Simulation summary

## Gd<sub>2</sub>Pt<sub>2</sub>Cd in P4/mbm
r²SCAN results
density: 12.12 g/cm³
energy above competing phases: 6 meV/atom
cohesive energy: 5.15 eV/atom
states at Fermi level: 0.67 per eV per atom

## KGdPdO<sub>3</sub> in C2/m
HSE results
calculated least direct gap: 2.71 eV
calculated band gap with spin-orbit coupling: 2.37 eV
density: 6.40 g/cm³
energy above competing phases: -19 meV/atom